We ran r2SCAN+rVV10 on AlNaSiSe₄ (space group I222) and found that its theoretical density is 3.60 g/cm3 and its cohesive energy of the solid is 3.86 eV per atom.

When ZnNiNbLi (space group F4̄3m) is calculated with PBE, the theoretical density is 7.04 g/cm3, the energy relative to the most stable decomposition products is 86 meV per atom and the cohesive energy of the solid is 3.76 eV per atom.

When BeSrSi (space group Immm) is calculated with r2SCAN+rVV10, the theoretical density is 3.20 g/cm3, the cohesive energy of the solid is 3.81 eV per atom and the density of states at the Fermi level is 0.273 per eV per atom.

We ran r2SCAN+U+rVV10 on MnRb₂Br₄ (space group I4/mmm) and found that its theoretical density is 3.81 g/cm3 and its energy relative to the most stable decomposition products is 9 meV per atom.

We ran r2SCAN+rVV10 on NaFr₂SbI₆ (space group I4/m) and found that its theoretical density is 5.04 g/cm3.

We ran r2SCAN on ZnPtLiSb (space group F4̄3m) and found that its theoretical density is 9.67 g/cm3, its cohesive energy of the solid is 3.11 eV per atom and its density of states at the Fermi level is 0.258 per eV per atom.

We ran r2SCAN on ScLaO₂S (space group Amm2) and found that its theoretical density is 4.77 g/cm3.

When Au₅RbP₂ (space group I4/mmm) is calculated with r2SCAN, the theoretical density is 7.77 g/cm3, the energy relative to the most stable decomposition products is 38 meV per atom and the cohesive energy of the solid is 3.32 eV per atom.

When Ni₂Y (space group I4/mmm) is calculated with r2SCAN, the theoretical density is 6.91 g/cm3, the energy relative to the most stable decomposition products is 59 meV per atom, the cohesive energy of the solid is 4.79 eV per atom and the density of states at the Fermi level is 0.46 per eV per atom.

When CaLaMg2 (space group P4/mmm) is calculated with r2SCAN, the theoretical density is 2.98 g/cm3, the energy relative to the most stable decomposition products is 28 meV per atom, the cohesive energy of the solid is 2.45 eV per atom and the density of states at the Fermi level is 0.92 per eV per atom.

We ran r2SCAN on WNbKO₆ (space group Cc) and found that its theoretical density is 4.82 g/cm3, its energy relative to the most stable decomposition products is -6 meV per atom and its cohesive energy of the solid is 6.19 eV per atom.

When Pb₄Rb₂O₇ (space group P1̄) is calculated with r2SCAN, the theoretical density is 7.40 g/cm3, the energy relative to the most stable decomposition products is -7 meV per atom and the cohesive energy of the solid is 3.78 eV per atom.

We ran r2SCAN+rVV10 on SrGa2Al2 (space group I4/mmm) and found that its theoretical density is 4.50 g/cm3, its energy relative to the most stable decomposition products is -34 meV per atom, its cohesive energy of the solid is 3.54 eV per atom and its density of states at the Fermi level is 0.27 per eV per atom.

When Cu₁₅Mg₈Li₁₃Sb₄ (space group P3̄m1) (nonmagnetic calculation) is calculated with r2SCAN, the theoretical density is 4.45 g/cm3, the cohesive energy of the solid is 2.88 eV per atom and the density of states at the Fermi level is 0.243 per eV per atom.

We ran PBE on Tl5Se2I (space group I4/mcm) and found that its theoretical density is 7.82 g/cm3, its energy relative to the most stable decomposition products is 0 meV per atom and its cohesive energy of the solid is 2.53 eV per atom.

When SrNaP (space group P6̄2m) is calculated with r2SCAN+rVV10, the theoretical density is 3.13 g/cm3, the energy relative to the most stable decomposition products is -85 meV per atom and the cohesive energy of the solid is 3.21 eV per atom.